Calculated properties

yavapaiite-type BaGe(PO4)2 (space group C2/m), neutral Ba vacancy, Ba-rich by r²SCAN -> unrelaxed E_form 12.66 eV, ΔM_net 1.9 μ_B
sapphire (Al2O3), complex of Ge incorporated on the Al sublattice and Ge incorporated on the Al sublattice (Ge_Al–Ge_Al) by HSE (remark: shallow levels aren't counted) -> most positive stable charge state 2 e
Fe4Pt (space group I4/m, No. 87), isolated Si impurity by r²SCAN (remark: it replaces Fe) -> solution energy E_sol at solute saturation 0.69 eV, solute-induced volume change -1.1 Å³ per solute atom
Na2Mn(NH2)4(100) slab (space group P21/c, No. 14), outermost layer 2 H, subsurface half a layer of H, half a layer of N, N, half a layer of H and NaMn by r²SCAN -> filled surface-state level above E_v 0.44 eV, half the trace of the surface stress tensor (tensile positive) 0.1 N/m